Simulation summary

Within RPBE on rescaled rev-vdW-DF2 geometries, oxygen interstitial in the subsurface region of CoSi2(111) (Si-terminated) (2.0 O atoms/nm², lowest-energy site within 2.58 Å below the surface) (remark: the same calculation in rev-vdW-DF2 missed its lab check on pure metals; the thin clean slab is slightly more stable with its upper planes slid) is found to have an absorption energy (O taken from gaseous H2O minus H2, negative if exothermic) of 1.72 eV and an energy relative to O on the surface of 1.56 eV.
Within r2SCAN+rVV10 on rescaled rev-vdW-DF2 geometries, carbon interstitial in the subsurface region of RuAl(100) (Al-terminated) (1.4 C atoms/nm², lowest-energy site within 2.15 Å below the surface) (remark: the same calculation in rev-vdW-DF2 missed its lab check on pure metals) is found to have an absorption energy (C taken from gaseous CH4 minus 2 H2, negative if exothermic) of 3.37 eV and an energy relative to C on the surface of 0.68 eV.
Ir(111) with subsurface interstitial C (1.7 C atoms/nm², lowest-energy site within 2.15 Å below the surface) was studied in r2SCAN+rVV10 on rescaled rev-vdW-DF2 geometries (remark: the same calculation in rev-vdW-DF2 missed its lab check on pure metals), where its absorption energy (C taken from gaseous CH4 minus 2 H2, negative if exothermic) equals 3.14 eV and its energy relative to C on the surface equals 1.54 eV.
Rh(110) with subsurface interstitial H (1.6 H atoms/nm², lowest-energy site within 2.15 Å below the surface) was studied in r2SCAN+rVV10 on rescaled rev-vdW-DF2 geometries (remark: the same calculation in rev-vdW-DF2 missed its lab check on pure metals), where its absorption energy (H taken from gaseous ½ H2, negative if exothermic) equals 0.23 eV and its energy relative to H on the surface equals 0.72 eV.
Within r2SCAN+rVV10 on rescaled rev-vdW-DF2 geometries, Ru(0001) with subsurface interstitial Cl (1.7 Cl/nm², most stable site at a depth of 2.15–4.3 Å) (remark: the same calculation in rev-vdW-DF2 missed its lab check on pure metals; metastable, as a structure with a displaced host atom lies over 1 eV lower) is found to have an absorption energy (Cl taken from gaseous HCl minus ½ H2, negative if exothermic) of 7.58 eV and an energy relative to Cl on the surface of 9.37 eV.
Within r2SCAN+rVV10 on rescaled rev-vdW-DF2 geometries, subsurface interstitial N under the Mo(111) surface (1.9 N atoms/nm², most stable site up to 2.15 Å deep) (remark: the same calculation in rev-vdW-DF2 missed its lab check on pure metals) is found to have an absorption energy (N taken from gaseous NH3 minus 3/2 H2, negative if exothermic) of 1.13 eV and an energy relative to N on the surface of 1.76 eV.
atomic hydrogen incorporated interstitially in tetragonal MoSi2 just below its Si-terminated (112) facet (1.2 H/nm², most stable site at a depth of 2.15–4.3 Å) was studied in BEEF-vdW on rescaled rev-vdW-DF2 geometries (remark: the same calculation in rev-vdW-DF2 missed its lab check on pure metals), where its absorption energy (H taken from gaseous ½ H2, negative if exothermic) equals 1.11 eV and its energy relative to H on the surface equals 1.60 eV.